First-principles data

With r²SCAN, we obtain for Ti substituting for Sc at the Σ5 (310)[001] symmetric tilt grain boundary in L12 Al3Sc (substituting for Sc 1.9 Å from the boundary plane, one solute atom per 1.06 nm²) (remark: not checked against measurements) a segregation energy from substitutional solution in the Al3Sc bulk (negative when the solute is bound) of -0.07 eV.